Simulation summary

Q: What does PBEsol give for monoclinic Ge5Si in P21?
A: The conduction-band effective mass is 0.11 m0.

Q: What does TASK give for LaY2Lu3N6 in C2/m (remark: doubtful)?
A: The conduction-band effective mass is 0.25 m0.

Task: estimate the LDA result for AlNbO4 in P2/c.
Answer: conduction-band effective mass 1.34 m0

Task: estimate the r2SCAN result for KAuBr3 in C2/m.
Answer: conduction-band effective mass 0.34 m0

Q: What does HSE06 give for monoclinic Sr2Cu2HfSe5 in C2/m?
A: The conduction-band effective mass is 0.39 m0.

Task: estimate the MS0 result for tetragonal ScHfTaO6 in P42nm.
Answer: conduction-band effective mass 1.57 m0

Q: What does PBEsol give for Mg2CdHf3N6 in P31m?
A: The conduction-band effective mass is 0.74 m0.

Q: What does r2SCAN+D3(BJ) give for trigonal CaZnO2 in P3121?
A: The conduction-band effective mass is 0.40 m0.